DFT results

Compound	Symmetry	System	Functional	Result
BeZn2S3	Imm2	-	PET-MAD-S 1.6 (machine-learned potential)	lowest optical-branch frequency at the BZ center (negative for an imaginary mode) 97.72 cm⁻¹; lattice thermal conductivity (κxx + κyy + κzz)/3 at 300 K 20.45 W m⁻¹ K⁻¹; isotropic average of the lattice thermal conductivity tensor at 300 K in the absence of isotopic disorder 22.00 W m⁻¹ K⁻¹
corundum V₂O₃	R3̄c, no. 167	-2% biaxial strain in the (11-20) plane	DFT-PBEsol	lowest optical-branch frequency at the BZ center (negative for an imaginary mode) 214.7 cm⁻¹